First-principles data

| formula | symmetry | case | method | m_h* (harmonic average over directions) [m_0] |
|---|---|---|---|---|
| TaSbO5 | Cmcm, No. 63 | - | mBJ | 2.961 |
| Ca2PI | R-3m, No. 166 | +2.4% uniaxial strain along [11-20], other dimensions held | GLLB-SC | 0.851 |